Computed values

| Formula | Space group | Case | Theory | Remark | Surface energy [J/m²] |
|---|---|---|---|---|---|
| BaLa<sub>5</sub>Sb<sub>3</sub> | I4/mmm, no. 139 | (001)-oriented surface | DFT (PBE) | - | 0.21 |
| Ra3BiBO3 | R3m | (01-18) surface | r2SCAN+rVV10 | may be polar | 0.64 |
| TbRh2Si2 | I4/mmm | (001) surface, another cut | r2SCAN meta-GGA | - | 1.75 |
| ZrSiTe | I4/mmm, no. 139 | (001)-oriented surface | r2SCAN meta-GGA | - | 0.02 |
| La3CuGeSe7 | P63 | (0001) surface | r2SCAN meta-GGA | may be polar | 0.61 |
| L21 Pd<sub>2</sub>ZrSn | - | (111)-oriented surface | r2SCAN meta-GGA | - | 1.43 |
| La<sub>3</sub>CuHfS<sub>7</sub> | P6<sub>3</sub>, no. 173 | (11-21)-oriented surface | r2SCAN meta-GGA | perhaps lowered by a distortion | 0.59 |
| Y<sub>2</sub>RuAl | Fm-3m, no. 225 | (210)-oriented surface | r2SCAN meta-GGA | - | 1.22 |
| TiPS | Immm, no. 71 | (103)-oriented surface | DFT (PBE) | - | 0.81 |
| IrB<sub>2</sub> | C2/m, no. 12 | (11-1)-oriented surface | r2SCAN+rVV10 | - | 2.07 |
| RhIn<sub>2</sub> | Fddd, no. 70 | (001)-oriented surface | r2SCAN meta-GGA | - | 0.93 |
| TlAcTe<sub>2</sub> | Fm-3m, no. 225 | (111)-oriented surface, another cut | r2SCAN+rVV10 | - | 0.53 |
| HfPd | Pmma, no. 51 | (001)-oriented surface | r2SCAN+rVV10 | - | 1.86 |
| ThNi | I4<sub>1</sub>/amd, no. 141 | (001)-oriented surface, no spin | DFT (PBE) | - | 0.93 |
| NaCoS<sub>2</sub> | P-3m1, no. 164 | (10-12)-oriented surface, no spin | r2SCAN+rVV10 | - | 0.80 |
| trigonal Y<sub>2</sub>O<sub>2</sub>S | - | (0001)-oriented surface | r2SCAN meta-GGA | - | 1.07 |
| Ti2AlN | P63/mmc | (11-20) surface | r2SCAN meta-GGA | - | 2.39 |
| WAl<sub>12</sub> | Im-3, no. 204 | (111)-oriented surface | r2SCAN meta-GGA | - | 1.32 |
| Na<sub>2</sub>Lu<sub>8</sub>Au<sub>9</sub> | I4/mmm, no. 139 | (001)-oriented surface | r2SCAN+rVV10 | - | 0.29 |
| tetragonal Mo<sub>2</sub>N | - | (001)-oriented surface | r2SCAN+rVV10 | - | 2.31 |
| SrPdBi | Pnma, no. 62 | (210)-oriented surface | r2SCAN+rVV10 | - | 0.83 |
| Li2PdPb | F-43m | (111) surface | r2SCAN meta-GGA | - | 0.70 |
| RhPtGe | Pnma, no. 62 | (101)-oriented surface | r2SCAN meta-GGA | - | 1.55 |
| TlLaThN<sub>2</sub> | I4mm, no. 107 | (001)-oriented surface | r2SCAN meta-GGA | - | 0.49 |
| Ba<sub>2</sub>Pd<sub>2</sub>In | C2/c, no. 15 | (100)-oriented surface | r2SCAN meta-GGA | - | 0.52 |
| Li2BaLaGe3 | Cmcm | (001) surface | DFT (PBE) | - | 0.64 |
| chalcopyrite NaPN<sub>2</sub> | I-42d, no. 122 | (100)-oriented surface | r2SCAN meta-GGA | - | 1.76 |
| SrNiSi | Pnma | (201) surface, no spin | r2SCAN meta-GGA | - | 0.80 |
| Ce3In | Pm-3m | (100) surface | DFT (PBE) | - | 0.99 |
| BaLa<sub>4</sub>Y<sub>5</sub> | P-6m2, no. 187 | (0001)-oriented surface, another cut | DFT (PBE) | - | 0.53 |
| Heusler Rh<sub>2</sub>ZrSn | - | (331)-oriented surface | r2SCAN meta-GGA | - | 1.47 |
| Ac<sub>2</sub>PoO<sub>2</sub> | I4/mmm, no. 139 | (105)-oriented surface | r2SCAN+rVV10 | - | 0.88 |